Computed values

According to DFT (r2SCAN), Ti on Hf's site next to interstitial O in monoclinic HfO2 in P21/c (charge +2) has a Bader charge of O (one atom 2.9 Å from the defect's centre) of -1.27 e, a Bader charge of O (mean over 2 atoms 3.1 Å from the defect's centre) of -1.27 e, a Bader charge of Hf (one atom 3.1 Å from the defect's centre) of 2.65 e, a Bader charge of Hf (one atom 3.3 Å from the defect's centre) of 2.65 e, a Bader charge of O (one atom 3.4 Å from the defect's centre) of -1.35 e and a Bader charge of Hf (one atom 3.5 Å from the defect's centre) of 2.65 e.